| Compound | Symmetry | Method | Bulk modulus [GPa] |
|---|---|---|---|
| CsAl(CN2)2 | P4122 | r²SCAN | 22 |